Simulation summary

crystal	space group	case	theory	result
RhMnTiSi	F-43m	at 300 kelvin	r2SCAN	median phonon MFP for thermal transport 34 nm; median v_g (heat carriers) 3.2 km/s; thermal-conductivity-weighted median phonon lifetime 13 ps
ZnAlCrO4	Imma	at 600 K	r2SCAN+U	frequency ω at which the normalized cumulative κ_L reaches 50% 93 1/cm; frequency ω at which the normalized cumulative κ_L reaches 90% 272 1/cm